Computed values

vapor-phase ion-pair formation reaction [ZnCl2]2 + e⁻ → [ZnCl2]⁺ + [ZnCl2]⁻ + e⁻; r²SCAN-D4//ωB97X-D3(BJ) (remark: not checked against measurements); E_th (thermochemical, 0 K) 11.00 eV
gas-phase reaction e + SeBr → Se⁺ + Br + 2e; PBE0-D3(BJ)//ωB97X-D3(BJ) (remark: not checked against measurements); E_th (thermochemical, 0 K) 12.17 eV
the gas-phase ion-pair formation e⁻ + Sb(SiMe3)2 → Sb(SiMe3)⁻ + SiMe3⁺ + e⁻; CCSD(T)//ωB97X-D3(BJ) (remark: not checked against measurements); E_th (thermochemical, 0 K) 7.22 eV
electron-impact ion-pair formation from gas-phase CaH2 giving CaH⁺ and H⁻; PBE0-D3(BJ)//ωB97X-D3(BJ) (remark: not checked against measurements); E_th (thermochemical, 0 K) 7.46 eV
the gas-phase dissociative electron attachment e⁻ + MoOS → MoO + S⁻; ωB97M-V//ωB97X-D3(BJ) (remark: not checked against measurements); E_th (thermochemical, 0 K) 2.52 eV
gas-phase dissociative electron attachment e⁻ + SiMe3(OAc) → SiMe3 + OAc⁻; B2GP-PLYP-D3(BJ)//ωB97X-D3(BJ) (remark: not checked against measurements); E_th (thermochemical, 0 K) 2.08 eV
ionizing electron–HfCl(NH2)2 collision producing HfCl(NH2) + NH2⁺ + 2e in the gas phase; PBE0-D3(BJ)//ωB97X-D3(BJ) (remark: not checked against measurements; the spin-orbit correction may lower a closed shell slightly too much); E_th (thermochemical, 0 K) 15.57 eV
gas-phase reaction e + ZrO → Zr⁺ + O + 2e; PBE0-D3(BJ)//ωB97X-D3(BJ) (remark: not checked against measurements; a ground state's spin is unsure; an atom's spin-orbit lowering may be too small); E_th (thermochemical, 0 K) 14.08 eV